Simulation summary

## splitting of a free C₂F₅Cl molecule into neutral CF₂ClCF₂ and F fragments, parent molecule: chloropentafluoroethane
r2SCAN-D4//ωB97X-D3(BJ) results
remark: not checked against measurements
0 K bond dissociation energy: 5.13 eV

## otherwise H-saturated Si(001)(2×1) containing SB steps without rebonding, reaction SiCl4(g) → SiCl3* + Cl* (dissociative adsorption) at two neighbouring atoms of a step's edge (bare Si and bare Si), 4.73 nm² cell
HSE06-D3(BJ)//r2SCAN+rVV10 results
remark: r2SCAN+rVV10 missed its lab check on barriers; a spin crossing wasn't calculated
activation barrier from the adsorbed state: 0.82 eV
transition-state energy relative to the separated reactants: 0.28 eV
reverse activation barrier E_a(rev): 2.77 eV
overall energy barrier (largest rise from any state to a later one): 0.82 eV